{"compound": "PbZrO3", "space_group": "Pbam", "system": "Ca on Pb's site, on the 4h site with 8 O neighbours at a mean 2.73 Å", "method": "hybrid DFT (HSE06)", "remark": "the host's gap is unsure; the carriers may be the host's own", "(2+/0) CTL above the VBM [eV]": 0.44, "(2+/0) CTL below the CBM [eV]": 3.45}